Calculated properties

| Compound | System | Functional | Remark | Segregation energy from a substitutional site in bulk Ir (negative if bound) [eV] |
|---|---|---|---|---|
| thorium at the Σ7 (321)[1̄11] symmetric tilt grain boundary in fcc iridium | X_Ir substitutional at the GB, distance to GB plane 2.5 Å, one X atom per 0.83 nm² | r²SCAN | this method missed its lab check | -1.08 |